## Pd3AuNb2Te12 [Pm]
r²SCAN+rVV10 results
formation enthalpy: -0.3 eV atom⁻¹

## Ag₁₆PbMg₇Ge₈Se₃₂ [P4̄, No. 81], (201) facet
r2SCAN results
specific surface energy: 0.3 J m⁻²

## NbMo₂O₃ [P4/mmm, No. 123]
PBEsol results
bulk modulus B: 290 GPa

## TlMg₇Zn₆Te₇Se₇ [R3, No. 146], (101̄1) facet
r2SCAN results
specific surface energy: 0.5 J m⁻²

## Ta5Zn [Cmmm]
r2SCAN results
bulk modulus B: 191 GPa

## BiTeSe [P1̄, No. 2]
r²SCAN+rVV10 results
formation enthalpy: -0.3 eV atom⁻¹

## Nb₃Te₂Br₄ [C2/m, No. 12]
r²SCAN+D4 results
ρ_calc: 5.94 g/cc
signed distance to the hull of all other phases (positive above): 22 meV/atom
total density of states (TDOS) at E_F: 0.20 per eV per atom

## Cs₂PbW₃O₁₂ [P3̄c1, No. 165]
r2SCAN results
ρ_calc: 4.93 g/cc
signed distance to the hull of all other phases (positive above): 105 meV/atom
cohesive energy of the solid: 5.51 eV atom⁻¹

## MnPd₆Pb [R3̄m, No. 166], (0001) facet
RPBE results
RPBE adsorption energy of H: -0.33 eV

## V5S6 [C2/m], (001) surface
r2SCAN results
remark: on (001), O next to V, H to S
activation barrier E_a for dissociative adsorption of H₂O(g) calculated with the r2SCAN functional: 0.32 eV
E_a(H₂O* dissociation, r2SCAN): 1.20 eV
transition-state energy E_TS for dissociative adsorption of H₂O (r²SCAN): 0.32 eV
r2SCAN dissociative adsorption energy of H₂O (adjacent fragments): -0.09 eV

## In3AlO6 [Pna21]
r2SCAN results
ρ_calc: 6.23 g/cc
signed distance to the hull of all other phases (positive above): 68 meV/atom
cohesive energy of the solid: 4.92 eV atom⁻¹

## La4IrO7 [C2/m]
r2SCAN results
formation enthalpy: -3.1 eV atom⁻¹

## LiPdF6 [R-3]
HSE06 results
calculated electronic band gap: 0.8 eV

## WSeS [C2/m, No. 12], (001) facet
r²SCAN+rVV10 results
electron affinity at the semilocal level: 4.13 eV
ionisation energy I at the semilocal level: 5.23 eV

## Zn4SeS3 [P-43m]
G0W0 from r²SCAN (with r²SCAN's spin-orbit coupling added) results
calculated direct QP gap (G₀W₀+SOC): 3.30 eV
calculated energy of the minimum direct gap above E_g in G₀W₀ with SO coupling: 0.00 eV

## PtZn₃ [Pm3̄n, No. 223]
r2SCAN results
net magnetic moment μ: 0.0 Bohr magnetons per atom

## Be₂Ge₃As₂Te [P4̄m2, No. 115]
r²SCAN+rVV10 results
net magnetic moment μ: 0.0 Bohr magnetons per atom

## AlP [P6₃mc, No. 186]
HSE06 results
calculated lowest direct bandgap: 3.43 eV
experiment: AlP (zincblende, F-43m): smallest direct gap 3.62 eV (300 K, excitonic gap, photoluminescence)

## Al₂O₃ [C2/c, No. 15], (100) facet
r2SCAN results
specific surface energy: 1.6 J m⁻²
experiment: Al2O3 (phase not stated): mean surface energy 0.905 J/m² (face)

## Ca₃Mo₂Si₃O₁₂ [Ia3̄d, No. 230]
r²SCAN+U results
formation enthalpy: -3.0 eV atom⁻¹

## YThN₂ [R3̄m, No. 166]
r2SCAN results
ρ_calc: 9.03 g/cc
signed distance to the hull of all other phases (positive above): 31 meV/atom
cohesive energy of the solid: 6.73 eV atom⁻¹
total density of states (TDOS) at E_F: 0.27 per eV per atom

## Ti₃Ag₂N₂ [R3̄m, No. 166]
r2SCAN results
modulus of rigidity: 64 GPa
tensile modulus: 169 GPa

## NiMoN₂ [P6̄m2, No. 187]
r2SCAN results
remark: the magnetic order is undecided
net magnetic moment μ: 0.1 Bohr magnetons per atom

## Pt₂Ti₉N₈ [R3̄m, No. 166]
r2SCAN results
formation enthalpy: -1.7 eV atom⁻¹

## NaBa2Sr2SiS4 [I-4]
r2SCAN results
net magnetic moment μ: 0.0 Bohr magnetons per atom

## CeSn₃O₈ [P2/c, No. 13]
r2SCAN results
ρ_calc: 6.89 g/cc
signed distance to the hull of all other phases (positive above): 45 meV/atom
cohesive energy of the solid: 5.33 eV atom⁻¹

## Bi₄Ti₉O₁₈ [P1̄, No. 2]
PBEsol results
formation enthalpy: -2.6 eV atom⁻¹

## Nb6Si2O11 [R-3m]
r2SCAN results
mean atomic volume: 13 Å^3/atom

## Al₄C₃ [R3̄c, No. 167]
r2SCAN results
calculated electronic band gap: 0.8 eV
experiment: Al4C3 (R-3m): band gap 2.0 eV (approximate value)

## CaMn₂O₄ [P6̄, No. 174]
r²SCAN+U results
modulus of rigidity: 54 GPa
tensile modulus: 140 GPa

## RbLiNd₂Mo₄O₁₆ [C2/c, No. 15]
r2SCAN results
formation enthalpy: -2.6 eV atom⁻¹

## Li₂SrGe [Pmmn, No. 59]
r2SCAN results
ρ_calc: 3.14 g/cc
signed distance to the hull of all other phases (positive above): -34 meV/atom
cohesive energy of the solid: 2.70 eV atom⁻¹
total density of states (TDOS) at E_F: 0.09 per eV per atom